DFT results

DFT (PBEsol) run on monoclinic Zr2TiSi3O12 (P2) finished: mixing energy relative to TiSiO4 and ZrSiO4 in the P2 structure = -11.78 meV/atom